{"formula": "reaction MoH2Cp2(g) + 4 H2(g) → Mo(s) + 5 C2H4(g)", "xc": "RPBE//rev-vdW-DF2", "remark": "this method missed its lab check, putting depositions too far uphill", "electronic reaction energy [eV]": -0.99, "reaction free energy with each gas at 1 bar (200 °C) [eV]": -1.20, "reaction free energy with each gas at 1 bar (300 °C) [eV]": -1.37, "reaction free energy with each gas at 1 bar (400 °C) [eV]": -1.53}
{"formula": "reaction RuOF4(g) + 1/3 Al(CH3)3(g) → Ru(s) + 1/3 AlF3(g) + CF2O(g) + H2(g) + HF(g)", "xc": "rev-vdW-DF2", "remark": "this method missed its lab check, putting depositions too far uphill", "electronic reaction energy [eV]": -3.87, "reaction free energy with each gas at 1 bar (200 °C) [eV]": -5.17, "reaction free energy with each gas at 1 bar (300 °C) [eV]": -5.41, "reaction free energy with each gas at 1 bar (400 °C) [eV]": -5.64}